Crystal  System  Functional  Remark  ΔE_ads (negative for stable adsorption) [eV]  E_ads − E_ads(clean surface), positive if weaker [eV]
I(ads) on NbSi₂(101̄2) (Si termination, F precoverage 7.8 nm⁻²)  periodic surface cell of 1.53 square nanometres  optB88-vdW//rev-vdW-DF2  the same calculation in rev-vdW-DF2 missed its lab check on clean surfaces; the surface itself rearranges; the layer has a lower arrangement that the search missed  -2.71  0.06